Computed values

formula  symmetry  case  method  remark  result
wurtzite GaN  P63mc  Ag on Ga's site, charge -1, spin 1/2, about C3v symmetry, nucleus: Ag with 4 N at 2.14 to 2.20 Å, part of the defect, 2.14 Å from the atom with the most spin  r2SCAN on HSE06 geometries  -  atomic spin population (Voronoi partitioning) 0.302 electrons
MgO  Fm-3m  F on O's site next to a vacancy of Mg, charge +1, spin 1, about Cs symmetry, nucleus: F with 5 Mg at 2.08 to 2.20 Å, part of the defect, 4.32 Å from the atom with the most spin  HSE06  HSE06, which gave the structure, may spread the hole too far  atomic spin population (Voronoi partitioning) -0.001 electrons; net p-electron spin within the atom's projector augmented-wave sphere 0.001 electrons
GaP  -  substitutional technetium impurity at the gallium site, charge -1, spin 1/2, about C3v symmetry, nucleus: P with 1 Tc at 2.33 Å and 3 Ga at 2.34 Å, 2.33 Å from the atom with the most spin  DD-PBE0 on HSE06 geometries  -  atomic spin population (Voronoi partitioning) 0.075 electrons
baddeleyite-type hafnium oxide  -  S_O-La_Hf associate, charge 0, spin 1/2, on the O site with 3 Hf at a mean 2.08 Å, about C1 symmetry, nucleus: La with 6 O at 2.24 to 2.45 Å and 1 S at 2.94 Å, part of the defect, 2.94 Å from the atom with the most spin  r2SCAN on HSE06 geometries  this charge is never the stable one  atomic spin population (Voronoi partitioning) 0.025 electrons
rutile SnO2  P42/mnm  In on Sn's site next to Nb on Sn's site, charge +1, spin 1/2, about Cs symmetry, nucleus: Sn with 6 O at 2.05 to 2.11 Å, 4.9 Å from the atom with the most spin, mean of 2 alike  DD-PBE0 on HSE06 geometries  -  atomic spin population (Voronoi partitioning) 0.000 electrons
germanium-I  -  Mg_Ge center, at the measured lattice, charge -1, spin 1/2, about Cs symmetry, nucleus: Ge with 4 Ge at 2.42 to 2.45 Å, 2.42 Å from the atom with the most spin  DD-PBE0 on HSE06 geometries  not fully relaxed; probably depends on the cell's size; sensitive to the k-mesh  atomic spin population (Voronoi partitioning) 0.012 electrons
hexagonal lanthanum oxide  -  O_i-O_i associate, charge -1, spin 1/2, about C1 symmetry, nucleus: La with 7 O at 2.32 to 2.78 Å, 4.81 Å from the atom with the most spin  PBEsol on HSE06 geometries  this charge is never the stable one  atomic spin population (Voronoi partitioning) 0.011 electrons
bixbyite In2O3  Ia-3  Al on In's site next to Mo on In's site, charge +1, spin 1, on the In site with 6 O at a mean 2.18 Å and the In site with 6 O at a mean 2.19 Å, about C1 symmetry, nucleus: O with 1 Mo at 2.01 Å, 1 Al at 2.15 Å and 2 In at 2.25 to 2.28 Å, 2.01 Å from the atom with the most spin  r2SCAN on HSE06 geometries  -  atomic spin population (Voronoi partitioning) 0.041 electrons
4H-silicon carbide  -  Ag_i center, 4H polytype, charge 0, spin 1/2, about Cs symmetry, nucleus: Ag with 5 C at 2.00 to 2.44 Å and 5 Si at 2.15 to 2.46 Å, part of the defect, 2.15 Å from the atom with the most spin  DD-PBE0 on HSE06 geometries  this charge is never the stable one  atomic spin population (Voronoi partitioning) 0.017 electrons
monoclinic zirconia  #14  Se_O center, charge -1, spin 1/2, on the O site with 3 Zr at a mean 2.09 Å, about C1 symmetry, nucleus: Se with 4 Zr at 2.48 to 2.96 Å and 3 O at 2.68 to 2.79 Å, part of the defect, 2.49 Å from the atom with the most spin  HSE06  -  atomic spin population (Voronoi partitioning) 0.010 electrons; s-orbital spin population in the atom's PAW sphere -0.001 electrons; net p-electron spin within the atom's projector augmented-wave sphere -0.006 electrons; integrated d spin density inside the atomic PAW sphere 0.004 electrons
HfSiO4  I41/amd  Co on Hf's site, charge -3, spin 1, about C2v symmetry, nucleus: Si with 4 O at 1.60 to 1.64 Å, 3.48 Å from the atom with the most spin, mean of 2 alike  HSE06  -  atomic spin population (Voronoi partitioning) 0.001 electrons
β-silicon nitride  -  Hg_Si center, charge -3, spin 1/2, about Cs symmetry, nucleus: Hg with 3 N at 2.21 to 2.42 Å, part of the defect and with the most spin  r2SCAN on HSE06 geometries  this charge is never the stable one  atomic spin population (Voronoi partitioning) 0.445 electrons
zinc-blende gallium arsenide  #216  H_i-N_As associate, charge 0, spin 1/2, about C3v symmetry, nucleus: Ga with 1 H at 2.19 Å and 3 As at 2.43 Å, with the most spin  DD-PBE0 on HSE06 geometries  -  atomic spin population (Voronoi partitioning) 0.288 electrons
zinc-blende SiGe  -  Nb_Si center, an ordered alloy, charge 0, spin 1/2, about D2d symmetry, nucleus: Nb with 4 Ge at 2.54 Å, part of the defect and with the most spin  PBEsol on HSE06 geometries  -  atomic spin population (Voronoi partitioning) 0.775 electrons
cubic Y2O3  Ia-3  Sn on Y's site, charge -2, spin 1/2, on the Y site with 6 O at a mean 2.28 Å, about C3 symmetry, nucleus: Y with 6 O at 2.25 to 2.32 Å, 5.9 Å from the atom with the most spin, mean of 3 alike  DD-PBE0 on HSE06 geometries  this charge is never the stable one  atomic spin population (Voronoi partitioning) 0.001 electrons
diamond cubic silicon  #227  Ge_Si-Au_Si associate, charge +1, spin 1, about Cs symmetry, nucleus: Si with 3 Si at 2.34 to 2.37 Å and 1 Au at 2.43 Å, 2.43 Å from the atom with the most spin, mean of 2 alike  PBEsol on HSE06 geometries  the ground state is unsure  atomic spin population (Voronoi partitioning) 0.191 electrons
tetragonal SrTiO3  I4/mcm  Ru on Ti's site, charge 0, spin 1, about C1 symmetry, nucleus: Sr with 12 O at 2.65 to 2.87 Å, 3.39 Å from the atom with the most spin  DD-PBE0 on HSE06 geometries  some of the distortion may be the host's own  atomic spin population (Voronoi partitioning) 0.001 electrons
wurtzite aluminum nitride  -  Hf_Al-Ca_Al associate, charge +1, spin 1/2, about C1 symmetry, nucleus: Hf with 4 N at 1.98 to 2.05 Å, part of the defect, 4.74 Å from the atom with the most spin  r2SCAN on HSE06 geometries  -  atomic spin population (Voronoi partitioning) 0.000 electrons
β-Ga2O3  C2/m  Li on Ga's site next to Sn on Ga's site, charge +1, spin 1, on the Ga site with 4 O at a mean 1.84 Å and the Ga site with 6 O at a mean 2.00 Å, about Cs symmetry, nucleus: Sn with 6 O at 2.01 to 2.12 Å, part of the defect, 4.49 Å from the atom with the most spin  r2SCAN on HSE06 geometries  -  atomic spin population (Voronoi partitioning) 0.000 electrons
HfZrO4  Pc  F on O's site next to Ti on Hf's site, polar orthorhombic phase, Hf and Zr in alternate (001) planes, charge -1, spin 1, on the O site with 2 Hf and 1 Zr at a mean 2.11 Å, about C1 symmetry, nucleus: Zr with 7 O at 2.05 to 2.26 Å, 3.89 Å from the atom with the most spin  PBEsol on HSE06 geometries  -  atomic spin population (Voronoi partitioning) 0.012 electrons
rutile titanium dioxide  #136  Pt_Ti center, charge +1, spin 1/2, about C1 symmetry, nucleus: Pt with 6 O at 1.90 to 1.99 Å, part of the defect, 1.9 Å from the atom with the most spin  r2SCAN on HSE06 geometries  -  atomic spin population (Voronoi partitioning) 0.310 electrons
cubic diamond (carbon)  -  Vac_C-Si_C associate, charge -1, spin 1/2, about C2h symmetry, nucleus: Si with 6 C at 1.95 to 1.98 Å, part of the defect, 1.98 Å from the atom with the most spin  HSE06  -  atomic spin population (Voronoi partitioning) 0.016 electrons; s-orbital spin population in the atom's PAW sphere -0.009 electrons; net p-electron spin within the atom's projector augmented-wave sphere -0.024 electrons; integrated d spin density inside the atomic PAW sphere 0.049 electrons
quartz (silica)  #154  Cu_i-Mg_Si associate, charge +2, spin 3/2, about C1 symmetry, nucleus: Cu with 3 O at 1.85 to 1.94 Å, part of the defect, 3.95 Å from the atom with the most spin  PBEsol on HSE06 geometries  -  atomic spin population (Voronoi partitioning) 0.637 electrons
cubic indium phosphide  #216  Si_In-P_In associate, charge +2, spin 1/2, about Cs symmetry, nucleus: In with 4 P at 2.54 to 2.63 Å, 6.7 Å from the atom with the most spin  DD-PBE0 on HSE06 geometries  -  atomic spin population (Voronoi partitioning) 0.026 electrons